At the r²SCAN level, NdPtSb [P63mc] shows an enthalpy of formation of -1.27 eV/atom.
According to r²SCAN+U, sodium cobalt oxide [Pna21] has an enthalpy of formation of -1.40 eV/atom.
According to r²SCAN+rVV10, MnNiPbBi [P3m1] has an enthalpy of formation of 0.02 eV/atom.
At the PBE level, GdScF6 [Imma] shows an enthalpy of formation of -3.97 eV/atom.